Computed values

formula	system	method	remark	minimum Ir–Ir bond length [Å]	largest bonded Ir–Ir distance [Å]	iridium–cobalt bond distance to the adsorbate [Å]
Ir(111), with a quarter layer of O in fcc hollows (2×2)	surface Ir atom (bonded to 9 Ir, and to Co of the adsorbate; 1.2 Å below the adsorbate-free surface's top heavy atom; one of 2 alike) beside intact adsorbed CoCp(CO)2, coverage 0.98 per nm²	r²SCAN+rVV10	partly dissociated, with a bond stretched by over 18%; at best metastable, as a reacted form is lower; a bond of the surface opens	2.67	2.75	2.78